La$_2$Sc$_2$Si$_2$O (I4/mmm) by DFT (r2SCAN) => elongation of the equilibrium shape 1, flatness of the equilibrium shape 1.52, share of the equilibrium shape on its main form of face 35 %, mean surface energy of the equilibrium shape 1.06 J/m², formation energy of a 5 nm particle -1.375 eV per atom, sphericity of the equilibrium shape 0.90